DFT results

bare Mo(100) surface, recoil ejection of Mo from the surface, 6.766 eV of kinetic energy imparted along the outward normal to the outermost Mo, bound to the surface by 9 Mo–Mo bonds, 0.79 nm² supercell at 0 K, one MD run
functional: r2SCAN molecular dynamics
strongest attractive force pulling the molybdenum atom back towards the surface: 3.39 eV/Å
height gained by the molybdenum atom at the force maximum: 0.46 angstrom
exit angle relative to the surface normal as the molybdenum breaks free: 29 °
tangential kinetic energy of the molybdenum atom as it breaks free of the surface: 0.10 eV
slab kinetic energy at the moment of Mo escape: 0.27 eV
maximum displacement magnitude among slab atoms when the Mo recoil has just cleared the surface: 0.30 angstrom